| formula | case | functional | remark | ΔE<sub>B</sub>(In 1s, initial state) with respect to the pristine-film In average [eV] | initial-state contribution to the In 1s binding energy shift, referenced to the same atom with no defect present [eV] |
|---|---|---|---|---|---|
| amorphous InGaZnO<sub>4</sub> with a low mass density of 5.53 g cm⁻³ | In atom (bonded to 5 O and 1 H; to 5 O without the defect; 1.92 Å from the defect) at an O vacancy holding one H (charge +1; as H on metal; the missing O was bonded to 2 In and 1 Ga; nearest metals Ga at 2.0 Å, In at 2.1 Å, In at 2.7 Å, Ga at 3.0 Å and Zn at 3.3 Å) | r2SCAN | not checked against measurements; a learned potential made the glass; without the cell's charged background, about 0.2 eV higher per unit of positive charge; with the core hole its sign may differ | 0.20 | 0.50 |